DFT results

We ran r2SCAN+rVV10 on RbTlGeOSeS (C2/m) and found that its distance to the next valence band is 0.01 eV.

We ran r2SCAN+rVV10 on Ca2SBr2 (R-3m) and found that its distance to the next valence band is 0.03 eV.

When C17H16O2 (P2_1) is calculated with r2SCAN+rVV10, the distance to the next valence band is 0.00 eV.

We ran r2SCAN+rVV10 on the cesium thallium indium chloride CsTl2InCl4 (P2/m) and found that its distance to the next valence band is 0.80 eV.

When the francium indium gallium iodide Fr2InGaI6 (Fm-3m) is calculated with r2SCAN+rVV10, the distance to the next valence band is 0.94 eV.

We ran DFT (r2SCAN) on the rubidium thallium protactinium fluoride Rb2TlPaF8 (I-4m2) and found that its distance to the next valence band is 1.22 eV.

We ran DFT (r2SCAN) on the potassium strontium iridium hydride KSr2IrH8 (P-3m1) and found that its distance to the next valence band is 2.30 eV.

When the rubidium potassium mercury bromide Rb3K3HgBr8 (R-3m) is calculated with r2SCAN+rVV10, the distance to the next valence band is 0.00 eV.

When Tl2CaF4 (I4/mmm) is calculated with DFT (r2SCAN), the distance to the next valence band is 0.00 eV.

When the cadmium zinc fluoride CdZn2F6 (C2/m) is calculated with DFT (r2SCAN), the distance to the next valence band is 0.05 eV.

When BaSn2S4 (Pnma) is calculated with r2SCAN+rVV10, the distance to the next valence band is 0.11 eV.

When Cs2TiP2 (Ibam) is calculated with r2SCAN+rVV10, the distance to the next valence band is 0.79 eV.

When Pb2HgO2IBr (Cm) is calculated with r2SCAN+rVV10, the distance to the next valence band is 0.20 eV.

We ran r2SCAN+rVV10 on Tl2(SeH)Cl (P21/m) and found that its distance to the next valence band is 0.08 eV.

When Cs2LiLuCl6 (Fm-3m) is calculated with r2SCAN+rVV10, the distance to the next valence band is 0.00 eV.

When Na2ZnSiTe4 (I-42m) is calculated with r2SCAN+rVV10, the distance to the next valence band is 0.20 eV.

We ran r2SCAN+rVV10 on the thallium aluminum sulfide TlAlS2 (C2/c) and found that its distance to the next valence band is 0.41 eV.

When CdPt3O6 (Cmmm) is calculated with DFT (r2SCAN), the distance to the next valence band is 1.06 eV.

When Ho2OSeF2 (P6_3/m) is calculated with DFT (r2SCAN), the distance to the next valence band is 0.00 eV.

When LiGaGeO4 (R-3) is calculated with DFT (r2SCAN), the distance to the next valence band is 0.00 eV.

We ran DFT (r2SCAN) on abhurite (Sn21O6(OH)14Cl16) and found that its distance to the next valence band is 0.00 eV.

We ran DFT (r2SCAN) on the yttrium zinc nitride YZn3N3 (P6_3/mmc) and found that its distance to the next valence band is 0.00 eV.

When CsZnPO4 (Pnma) is calculated with DFT (r2SCAN), the distance to the next valence band is 0.00 eV.

When C4H12Cl2PdS2 (P2_1/c) is calculated with r2SCAN+rVV10, the distance to the next valence band is 0.00 eV.

We ran r2SCAN+rVV10 on the lithium lead indium chloride LiPbInCl6 (P-31c) and found that its distance to the next valence band is 0.36 eV.

When the thulium copper oxide Tm3CuO6 (P-1) is calculated with DFT (r2SCAN), the distance to the next valence band is 0.18 eV.

We ran r2SCAN+rVV10 on the lanthanum silver indium telluride La2AgInTe5 (Cmc2_1) and found that its distance to the next valence band is 0.20 eV.

We ran DFT (r2SCAN) on PmSmO2Cl2 (P4mm) and found that its distance to the next valence band is 0.00 eV.

We ran DFT (r2SCAN) on the rubidium tantalum niobium oxide Rb2TaNbO6 (Fm-3m) and found that its distance to the next valence band is 0.00 eV.

When the lead gold iodide Pb2AuI7 (P-1) is calculated with r2SCAN+rVV10, the distance to the next valence band is 0.07 eV.

We ran r2SCAN+rVV10 on C32H28Br2N8O2 (P-1) and found that its distance to the next valence band is 0.00 eV.

We ran DFT (r2SCAN) on PbTi(BO3)2 (R-3) and found that its distance to the next valence band is 0.81 eV.